Computed values

r2SCAN+rVV10 predicts that a freestanding (101)-oriented HfO₂ thin film 12 cation layers thick, cut from the ferroelectric orthorhombic Pca2_1 phase (polar axis along c, 1×2 supercell, 1 O²⁻ transferred from the negative to the positive surface per 73 Å²) (remark: not checked against measurements) has a mean d(M–O_2c) at the P⁻ surface of 2.02 Å, a ⟨q_Bader⟩ of O bound to 2 cations at the P− face of -1.28 e, a mean d(M–O_3c) at the P⁻ surface of 2.12 Å and a ⟨q_Bader⟩ of O bound to 3 cations at the P− face of -1.31 e.
r2SCAN+rVV10 predicts that an unsupported (001) nanosheet comprising 6 cationic layers of t-Hf₀.₅Zr₀.₅O₂ (P42/nmc) (indices for lattice parameters 3.6, 3.6 and 5.2 Å, cation planes alternately Hf and Zr, ε_biaxial = -3%, pristine surfaces) (remark: not checked against measurements) has a mean d(M–O_2c) at the surface of 2.00 Å, an average Bader charge on surface O atoms bonded to 2 cations of -1.26 e, a mean d(M–O_4c) at the surface of 2.21 Å and an average Bader charge on surface O atoms bonded to 4 cations of -1.32 e.